Calculated properties

amorphous SiO2 surface with an OH density of 4.1 nm⁻², reaction [C5H13O2Si]* + Mo(PhEt)2 → [C5H13O2Si]Mo(PhEt)* + PhEt (Mo(PhEt)2 = bis(ethylbenzene)molybdenum) at a full inhibitor layer of trimethoxy(propyl)silane (bound by Si(nPr)(OMe)3 + H* → SiC5H13O2* + CH4O; 2.8 per nm²), 10 Pa gas pressure, 1.45 nm² cell by transition-state theory on rev-vdW-DF2//r²SCAN+rVV10 (remark: not checked against measurements; from a constrained structure, not a true saddle; one patch of a glass that a learned potential made; the slab has a lower form; with estimated vibrations) => Arrhenius activation energy of the reaction from the adsorbed state (250 °C) 2.94 eV, log10 of the rate constant of the reaction from the adsorbed state in s⁻¹ (250 °C) -15.6, log10 of the reaction probability per collision (250 °C) -29.1
amorphous HfO2 surface with an OH density of 6.7 nm⁻², reaction O-H* + Hf(NEtMe)4 → O-Hf(NEtMe)3* + HNEtMe (Hf(NEtMe)4 = tetrakis(ethylmethylamido)hafnium) at a full inhibitor layer of bis(dimethylamino)dimethylsilane (bound by SiMe2(NMe2)2 + H* → SiC4H12N* + C2H7N; 1.7 per nm²), 10 Pa gas pressure, 1.19 nm² cell by transition-state theory on rev-vdW-DF2//r²SCAN+rVV10 (remark: not checked against measurements; a surface atom is drawn up, over an unknown barrier; an unconfirmed saddle; one patch of a glass that a learned potential made; with estimated vibrations) => Arrhenius activation energy of the reaction from the adsorbed state (250 °C) 1.81 eV, log10 of the rate constant of the reaction from the adsorbed state in s⁻¹ (250 °C) -6.4, log10 of the reverse rate constant in s⁻¹ (250 °C) 3.7, log10 of the reaction probability per collision (250 °C) -19.8